Calculated properties

crystal; space group; case; theory; result
2H-MoSe2; P63/mmc; interstitial Pd; r2SCAN+rVV10; r_min(Pd–Se), charge state q = 0 2.32 Å
α-GeSe; Pnma; Pd on Ge's site; HSE06; "r_min(Pd–Se), charge state q = 0 2.46 Å; Pd off-site displacement, q = 0 1.44 Å; r_min(Pd–Ge), charge state q = -1 2.49 Å; Pd off-site displacement, q = -1 1.46 Å; r_min(Pd–Se), charge state q = -2 2.51 Å; Pd off-site displacement, q = -2 1.20 Å"